Calculated properties

compound; space group; case; theory; remark; Huang Rhys factor (charge -3, from the geometry of charge -2)
monoclinic hafnium oxide; P2_1/c; substitutional ruthenium impurity at the hafnium site, net spin 0 μB at charge -2 and 1 μB at charge -3; DD-r2SCAN; "a lower electronic state was found; one charge is never the lowest (negative U); one vibration describes it poorly; from an extrapolated curve; such values missed their lab check"; 84